First-principles data

Calculations on an O vacancy near the interface of amorphous SiO2 on β-Ga2O3(-201) (3.0 Å into the β-Ga2O3 from interface 2, at a site bonded to 4 Ga) with HISS (remark: one site in one model; includes a wider rearrangement of the stack; not converged with the cell's size; the same calculation in HSE06 missed its lab check) yield a charge transition level (CTL) +2/0 with the β-Ga2O3 VBM set to zero of 3.92 eV.